First-principles data

1. thermal Rh ALD (precursor: Rh(COD)Cp, reactant: H2, substrate: Rh(211)), doses: 10 Pa for 2 s then 100 Pa for 10 s, with 5 s purges, cod: 1,5-cyclooctadiene: a mean-field microkinetic model on rev-vdW-DF2 (worse than guessing on published processes) (remark: this model missed its lab check; every site acts as a step edge in the model; the precursor already loosens a ligand as it lands; the model has no sink for the precursor's carbon, so any that stays limits growth; self-limited growth) net Rh gain per ALD cycle at a substrate temperature of 400 °C 1.3 atoms/nm²